Compound  Case  Functional  Remark  Result
reaction Ru(dmbd)(CO)3* → Ru(CH3C(CH)C(CH2)CH3)(CO)3* + H* on Ru(10-15) precovered with 1.2 dmbd per nm²  1.69 nm² cell, dmbd: 2,3-dimethylbutadiene  RPBE//rev-vdW-DF2  -  energy of the transition state relative to the gas-phase reactant -0.02 eV
elementary reaction WO2Cl2* → WOCl2* + O* on Si-terminated WSi2(112) (tetragonal phase) at a preadsorbed Si coverage of 14.5 nm⁻²  1.24 nm² cell  r2SCAN+rVV10//rev-vdW-DF2  the same calculation in rev-vdW-DF2 missed its lab check on clean surfaces' barriers; the saddle has no imaginary mode on a rigid slab; the search may have missed a lower arrangement of the layer; the saddle is mainly another motion than the bond's breaking  energy of the transition state relative to the gas-phase reactant -1.76 eV; energy of the transition state less that on the clean surface, both relative to the gas 0.40 eV